Relaxed structures from a DFT study of these cases:
- an O dangling bond (backed by one Si) with F in place of the O near the interface of amorphous SiO2 on monolayer MoS2
- an O dangling bond (backed by one Si) near the interface of amorphous SiO2 on monolayer MoS2

They can include metastable forms and reference structures, such as a clean host or a free molecule. Learned potentials proposed many of the starting structures, and made any amorphous part.

A periodic cell (FH7Mo16O85S32Si41), relaxed in r2SCAN+rVV10:
182
Lattice="12.6898 0 0 0 10.9897 0 0 0 22.2049" pbc="T T T"
S 0.804 0.033 1.516
S 3.974 0.035 1.511
S 7.147 0.034 1.51
S 10.324 0.028 1.508
S 2.39 2.787 1.509
S 5.568 2.782 1.51
S 8.742 2.778 1.511
S 11.912 2.783 1.509
S 0.809 5.535 1.516
S 3.978 5.527 1.516
S 7.153 5.521 1.517
S 10.331 5.527 1.518
S 2.4 8.273 1.549
S 5.566 8.274 1.516
S 8.743 8.281 1.515
S 11.903 8.269 1.524
Mo 0.809 1.866 3.067
Mo 3.979 1.869 3.062
Mo 7.154 1.865 3.068
Mo 10.326 1.861 3.067
Mo 2.393 4.614 3.073
Mo 5.564 4.609 3.071
Mo 8.745 4.607 3.07
Mo 11.914 4.616 3.069
Mo 0.801 7.358 3.084
Mo 3.986 7.351 3.078
Mo 7.16 7.358 3.064
Mo 10.321 7.358 3.076
Mo 2.393 10.117 3.079
Mo 5.562 10.113 3.069
Mo 8.732 10.105 3.067
Mo 11.909 10.104 3.072
S 0.802 0.039 4.633
S 7.148 0.036 4.627
S 10.312 0.024 4.611
S 3.978 0.05 4.622
S 2.394 2.78 4.626
S 5.565 2.778 4.626
S 8.743 2.775 4.628
S 11.915 2.788 4.608
S 0.805 5.524 4.636
S 3.981 5.521 4.634
S 7.157 5.525 4.624
S 10.324 5.524 4.629
S 2.396 8.279 4.636
S 5.577 8.27 4.614
S 8.733 8.275 4.629
S 11.903 8.277 4.638
H 4.861 8.826 6.811
O 11.225 1.305 7.118
O 4.63 9.592 7.348
H 10.733 0.555 7.47
O 10.984 3.923 7.67
H 10.339 8.504 7.661
F 11.021 6.525 7.844
O 9.729 9.244 7.751
O 0.662 2.721 7.921
Si 11.726 2.528 8.036
O 7.219 9.839 8.021
Si 5.677 10.085 8.469
Si 10.82 5.182 8.669
Si 8.455 9.076 8.742
O 5.332 0.648 8.755
O 3.126 2.125 8.879
O 8.119 7.527 9.066
Si 1.57 2.316 9.216
O 9.319 5.214 9.253
O 5.523 3.146 9.445
Si 4.59 1.839 9.534
O 6.61 5.441 9.489
O 11.403 2.219 9.616
O 0.938 0.899 9.77
O 11.991 5.114 9.769
Si 8.055 6.095 9.788
O 5.538 9.248 9.844
O 8.749 9.784 10.162
Si 5.541 4.523 10.284
O 4.055 5.139 10.261
O 1.32 3.449 10.371
O 1.642 6.048 10.449
O 11.202 10.728 10.422
Si 12.153 1.047 10.458
Si 0.585 4.854 10.714
O 3.663 7.657 10.72
O 9.119 1.214 11.139
O 4.428 1.579 11.125
Si 3.129 6.192 11.052
Si 4.534 8.943 11.055
Si 9.708 10.682 11.068
O 3.496 10.165 11.272
O 8.135 6.078 11.406
O 5.879 4.37 11.871
O 12.441 1.459 12
O 10.574 5.976 11.997
Si 3.763 0.517 12.142
O 9.154 3.657 12.178
O 0.184 4.969 12.298
O 6.986 2.137 12.402
Si 8.61 2.139 12.373
Si 9.159 5.282 12.364
O 5.453 8.744 12.381
O 0.757 10.068 12.509
O 9.75 10.089 12.581
O 2.372 1.143 12.667
O 3.122 5.949 12.665
O 12.555 7.595 12.75
Si 0.847 0.661 12.887
Si 11.899 6.126 12.911
Si 6.065 3.295 13.058
O 4.776 0.084 13.337
Si 0.709 8.765 13.464
O 7.31 10.332 13.515
Si 5.788 9.819 13.553
O 9.066 1.341 13.729
O 4.663 2.783 13.701
O 2.23 8.225 13.699
Si 8.857 10.707 13.803
O 8.879 5.59 13.915
Si 2.786 6.735 14.04
O 6.887 3.895 14.331
O 0.453 0.871 14.43
O 11.415 6.002 14.457
O 1.601 6.015 14.911
O 4.15 6.828 14.923
O 0.065 9.273 14.879
O 5.555 9.097 14.969
Si 9.908 6.046 15.072
Si 4.065 2.847 15.214
O 2.823 3.847 15.22
O 9.343 10.099 15.199
O 9.321 7.481 15.529
Si 0.276 10.728 15.575
O 3.564 1.399 15.719
Si 6.774 3.667 15.933
Si 4.826 7.962 15.857
Si 1.807 4.822 15.996
O 5.2 3.417 16.233
O 9.927 5.003 16.305
Si 9.241 8.906 16.28
O 7.611 2.349 16.403
O 11.752 0.218 16.482
O 0.51 3.944 16.466
O 1.631 10.706 16.45
O 3.669 8.692 16.724
O 7.37 4.912 16.791
O 5.93 7.391 16.917
Si 2.676 0.841 16.951
O 7.859 9.134 17.12
O 10.525 8.921 17.242
O 2.449 5.438 17.357
Si 8.847 4.915 17.509
O 9.606 1.11 17.598
O 1.893 2.051 17.677
Si 8.366 2.102 17.831
Si 0.613 3.047 17.843
Si 11.166 0.828 17.851
O 3.647 0.088 17.997
Si 6.671 8.403 17.973
Si 3.855 9.475 18.134
O 11.977 2.195 18.188
O 8.959 3.533 18.338
O 9.152 6.164 18.459
O 5.443 9.33 18.547
O 12.672 8.498 18.697
Si 11.159 9.083 18.719
H 6.782 0.807 18.785
O 7.344 1.566 18.961
O 0.972 4.075 19.042
Si 2.111 5.247 18.95
O 11.275 10.687 19.019
O 2.719 8.892 19.12
O 7.404 7.816 19.288
H 3.933 4.085 19.539
O 1.546 6.603 19.586
Si 8.887 7.229 19.65
Si 1.314 8.2 19.591
O 10.109 8.308 19.698
O 3.447 4.875 19.782
O 0.92 8.77 21.046
O 8.86 6.544 21.104
H 8.072 6.072 21.393
H 1.577 8.707 21.751

A periodic cell (FH7Mo16O85S32Si41), relaxed in HSE06+D3(BJ):
182
Lattice="12.6898 0 0 0 10.9897 0 0 0 22.2049" pbc="T T T"
S 0.787 0.079 1.518
S 3.957 0.082 1.513
S 7.13 0.081 1.512
S 10.307 0.074 1.511
S 2.372 2.833 1.513
S 5.551 2.829 1.514
S 8.725 2.824 1.514
S 11.895 2.829 1.512
S 0.791 5.58 1.518
S 3.961 5.572 1.52
S 7.136 5.566 1.522
S 10.316 5.572 1.522
S 5.549 8.32 1.518
S 8.726 8.327 1.517
S 11.886 8.315 1.524
S 2.383 8.319 1.552
Mo 3.962 1.916 3.046
Mo 10.309 1.907 3.05
Mo 7.144 7.404 3.047
Mo 8.715 10.15 3.048
Mo 0.791 1.911 3.05
Mo 7.137 1.911 3.052
Mo 2.375 4.66 3.057
Mo 5.547 4.655 3.056
Mo 8.729 4.652 3.054
Mo 11.897 4.661 3.053
Mo 0.783 7.403 3.065
Mo 3.968 7.397 3.061
Mo 10.305 7.404 3.058
Mo 11.892 10.15 3.053
Mo 2.375 10.163 3.06
Mo 5.545 10.159 3.051
S 0.785 0.084 4.595
S 3.959 0.097 4.584
S 7.132 0.081 4.588
S 10.294 0.069 4.573
S 2.376 2.825 4.589
S 5.548 2.824 4.59
S 8.726 2.821 4.591
S 11.898 2.833 4.572
S 0.788 5.571 4.599
S 3.963 5.567 4.597
S 7.141 5.571 4.588
S 10.308 5.57 4.592
S 2.377 8.324 4.596
S 5.56 8.316 4.573
S 8.716 8.321 4.589
S 11.887 8.323 4.599
H 4.904 8.934 6.685
O 11.226 1.32 7.086
O 4.636 9.644 7.275
H 10.724 0.576 7.423
O 10.989 3.919 7.678
H 10.297 8.451 7.669
O 9.691 9.192 7.742
F 11.06 6.515 7.839
O 0.663 2.709 7.915
Si 11.728 2.521 8.025
O 7.198 9.828 8.024
Si 5.651 10.086 8.44
Si 10.834 5.182 8.669
Si 8.428 9.063 8.745
O 5.325 0.641 8.777
O 3.118 2.112 8.891
O 8.084 7.526 9.105
Si 1.56 2.299 9.211
O 9.333 5.239 9.242
O 5.507 3.134 9.471
O 6.63 5.401 9.509
Si 4.578 1.827 9.551
O 11.403 2.19 9.597
O 0.93 0.879 9.75
O 11.994 5.106 9.774
Si 8.059 6.083 9.802
O 5.457 9.202 9.773
O 8.737 9.797 10.146
Si 5.549 4.507 10.31
O 4.079 5.151 10.287
Si 12.151 1.025 10.445
O 1.302 3.426 10.366
O 11.19 10.716 10.425
O 1.654 6.014 10.451
Si 0.586 4.835 10.715
O 3.636 7.648 10.785
Si 4.523 8.937 11.04
O 9.115 1.21 11.148
O 4.413 1.565 11.139
Si 3.127 6.172 11.079
Si 9.695 10.678 11.064
O 3.494 10.157 11.276
O 8.147 6.049 11.418
O 5.878 4.351 11.896
O 12.451 1.427 11.984
O 10.578 5.961 12.006
Si 3.757 0.5 12.152
O 9.174 3.642 12.2
O 0.183 4.957 12.295
O 5.502 8.775 12.324
O 7.005 2.141 12.438
Si 8.624 2.129 12.389
Si 9.171 5.264 12.379
O 0.768 10.038 12.523
O 9.726 10.07 12.568
O 2.368 1.114 12.685
O 3.099 5.908 12.685
O 12.545 7.58 12.763
Si 0.842 0.633 12.886
Si 11.901 6.109 12.914
Si 6.08 3.293 13.092
O 4.77 0.066 13.34
Si 0.708 8.74 13.478
Si 5.796 9.813 13.535
O 7.308 10.344 13.54
O 9.09 1.321 13.733
O 4.688 2.772 13.744
O 2.214 8.178 13.722
Si 8.861 10.693 13.803
O 8.894 5.577 13.926
Si 2.777 6.694 14.059
O 0.422 0.851 14.418
O 6.897 3.901 14.361
O 11.425 5.975 14.458
O 1.614 5.971 14.949
O 4.151 6.796 14.918
O 5.551 9.052 14.923
O 0.072 9.257 14.888
Si 9.925 6.032 15.079
O 9.357 10.075 15.189
Si 4.099 2.835 15.257
O 2.849 3.819 15.27
O 9.349 7.468 15.53
Si 0.291 10.714 15.57
O 3.619 1.388 15.772
Si 4.834 7.935 15.832
Si 6.799 3.662 15.96
Si 1.826 4.787 16.037
O 5.23 3.415 16.268
O 9.947 5.001 16.317
Si 9.25 8.89 16.275
O 7.633 2.341 16.417
O 1.667 10.699 16.404
O 11.793 0.192 16.512
O 0.536 3.904 16.506
O 3.688 8.669 16.702
O 7.402 4.897 16.823
O 5.941 7.369 16.886
Si 2.7 0.81 16.965
O 7.858 9.111 17.096
O 10.516 8.912 17.256
O 2.456 5.408 17.398
Si 8.881 4.895 17.528
O 9.636 1.096 17.59
O 1.906 2 17.705
Si 8.399 2.085 17.833
Si 11.187 0.803 17.868
Si 0.639 3.004 17.877
Si 6.678 8.373 17.948
O 3.64 0.033 18.016
Si 3.86 9.423 18.125
O 12.001 2.161 18.22
O 9.001 3.508 18.341
O 9.189 6.121 18.5
O 5.446 9.28 18.537
O 12.665 8.477 18.712
Si 11.155 9.063 18.729
H 6.817 0.796 18.79
O 7.387 1.545 18.968
Si 2.112 5.221 18.986
O 11.271 10.663 19.035
O 1.004 4.023 19.079
O 2.723 8.816 19.092
O 7.417 7.781 19.253
H 3.951 4.106 19.603
O 1.507 6.566 19.604
Si 1.31 8.167 19.593
Si 8.891 7.208 19.658
O 10.108 8.289 19.706
O 3.449 4.888 19.829
O 0.956 8.761 21.043
O 8.831 6.555 21.122
H 8.033 6.111 21.415
H 1.611 8.678 21.744
